DFT results

monoclinic rubidium dysprosium scandium telluride Rb3DySc2Te6 in #12 by r²SCAN+rVV10 shifted to the HSE06 gap (remark: 4f levels left out) => calculated absorption onset energy minus bandgap 0.72 eV, absorption threshold for vertical transitions at α = 10 μm⁻¹ 2.54 eV, direct optical absorption coefficient α at λ = 589 nm 0.00 per μm, ideal solar conversion efficiency of a 0.5 micron thick PV cell without phonon-assisted absorption 9.1 %
Zn2GaO2N in Cmc21 by r²SCAN shifted to the HSE06 gap => calculated absorption onset energy minus bandgap 0.03 eV, absorption threshold for vertical transitions at α = 10 μm⁻¹ 3.45 eV, direct optical absorption coefficient α at λ = 589 nm 0.00 per μm, ideal solar conversion efficiency of a 0.5 micron thick PV cell without phonon-assisted absorption 9.3 %
trigonal GeSb4Se7 in #164 by r²SCAN+rVV10 shifted to the HSE06 gap => calculated absorption onset energy minus bandgap 0.39 eV, absorption threshold for vertical transitions at α = 10 μm⁻¹ 1.26 eV, direct optical absorption coefficient α at λ = 589 nm 76 per μm, ideal solar conversion efficiency of a 0.5 micron thick PV cell without phonon-assisted absorption 7.8 %
monoclinic bismuth manganese chloride BiMnCl6 in #5 by r²SCAN+U+rVV10 shifted to the HSE06 gap => calculated absorption onset energy minus bandgap 0.13 eV, absorption threshold for vertical transitions at α = 10 μm⁻¹ 2.74 eV, direct optical absorption coefficient α at λ = 589 nm 7.1 per μm, ideal solar conversion efficiency of a 0.5 micron thick PV cell without phonon-assisted absorption 21.0 %